{"compound": "hexafluoroacetylacetone (enol) adsorbed on bare C54-TiSi2(001)", "system": "molecularly adsorbed at 0.64 per nm²", "method": "optB88-vdW", "remark": "the thin slab distorts; the surface is metastable, as it has a lower form", "shortest O-Ti bond length between adsorbate and surface [Å]": 1.93}
{"compound": "acetylacetone (enol) adsorbed on bare anatase TiO2(101)", "system": "molecularly adsorbed at 0.86 per nm²", "method": "r2SCAN+rVV10", "shortest O-Ti bond length between adsorbate and surface [Å]": 2.19, "largest change in O-H bond length on adsorption [Å]": -0.027, "largest change in C-O bond length on adsorption [Å]": 0.016, "largest C-C bond length change upon adsorption [Å]": -0.015}
{"compound": "Si(OEt)4 adsorbed on bare TiN(100)", "system": "molecularly adsorbed at 0.86 per nm²", "method": "r2SCAN+rVV10", "shortest O-Ti bond length between adsorbate and surface [Å]": 2.10, "shortest Si-N bond length between adsorbate and surface [Å]": 1.82, "largest change in Si-O bond length on adsorption [Å]": 0.160, "largest change in C-O bond length on adsorption [Å]": -0.018}